Crystal & Space group & System & Functional & Remark & E_surf [J m-2] & observed \\
\hline
Ru2TaTi & P4/mmm, no. 123 & (110) slab, 4.3-Å-thick slab & PBEsol & - & 2.49 & - \\
Al3CuNi & P3m1, no. 156 & (11-20) slab, 4.1-Å-thick slab & MACE-MPA-0 (machine-learned potential) & - & 1.31 & - \\
CoCuSi2 & Pmn21, no. 31 & (100) slab, 5.1-Å-thick slab & PBE & - & 1.61 & - \\
GaInN3Sc & P3m1, no. 156 & (11-20) slab, 7.9-Å-thick slab & PET-OMat-S (machine-learned potential) & - & 1.76 & - \\
CaCdSb2Zn & P3m1, no. 156 & (11-20) slab, 6.8-Å-thick slab & PET-MAD-S 1.6 (machine-learned potential) & - & 0.58 & - \\
AlAsInSb & R3m, no. 160 & (11-20) slab, 7.9-Å-thick slab & MACE-MPA-0 (machine-learned potential) & - & 0.25 & - \\
C54 Ge2Ti & - & (001) slab, 11.0-Å-thick slab & PBE & - & 1.50 & - \\
CoSe & P63/mmc & (10-10) surface, 12.3 Å film & PBEsol & - & 0.65 & - \\
AlCu3In2O6 & C2/m, no. 12 & (010) slab, 9.5-Å-thick slab & r2SCAN & doubtful: it includes the strain energy of another functional's geometry & 1.21 & - \\
stishovite (SiO2) & P42/mnm & (001) surface, 9.4 Å film & rigid-ion Morse (force field) & - & 2.50 & SiO2 (amorphous): mean surface energy 0.26 J/m² (296 K, total surface energy (enthalpy), heat of solution) \\
CoPW & Pnma, no. 62 & (010) slab, 5.6-Å-thick slab & PBEsol & doubtful: it includes the strain energy of another functional's geometry & 2.80 & - \\
GeHfO4 & P63mc & (10-10) surface, 5.2 Å film & WC & doubtful: it includes the strain energy of another functional's geometry & 1.17 & - \\
KNi2Se2 & I4/mmm, no. 139 & (100) slab, 5.8-Å-thick slab & MACE-MPA-0 (machine-learned potential) & - & 0.27 & - \\
C2WZr & P-6m2, no. 187 & (11-20) slab, 7.7-Å-thick slab & LDA & doubtful: it includes the strain energy of another functional's geometry & 3.92 & - \\
GaLi2PTe & P4/mmm, no. 123 & (110) slab, 7.6-Å-thick slab & PBE & doubtful: it includes the strain energy of another functional's geometry & 0.36 & - \\
CoCu & P63/mmc, no. 194 & (10-10) slab, 6.4-Å-thick slab & PBEsol & - & 2.06 & - \\
Ge2W & I4/mmm, no. 139 & (001) slab, 16.6-Å-thick slab & MS2 & doubtful: it includes the strain energy of another functional's geometry & 1.97 & - \\
CdHgSSe & R3m, no. 160 & (11-20) slab, 6.4-Å-thick slab & revPBE+D3(BJ) & - & 0.51 & - \\
altaite (PbTe) & - & (001) slab, 9.8-Å-thick slab & PBE & - & 0.20 & - \\
monazite-type CrO4Sr & - & (001) slab, 10.3-Å-thick slab & PET-MAD-S 1.6 (machine-learned potential) & - & 0.39 & - \\
Cd2O4Si & Pbam, no. 55 & (010) slab, 9.7-Å-thick slab & PBE & - & 1.09 & - \\
GaInSb2 & Cm, no. 8 & (010) slab, 14.1-Å-thick slab & PBEsol & - & 0.43 & - \\
hexagonal close-packed Pb & - & (0001) slab, 8.8-Å-thick slab & LDA & - & 0.51 & Pb (Fm-3m): mean surface energy 0.56 J/m² (generally measured just below melting point) \\
K2PbSiTe4 & C2/m, no. 12 & (010) slab, 10.5-Å-thick slab & r2SCAN & doubtful: it includes the strain energy of another functional's geometry & 0.00 & - \\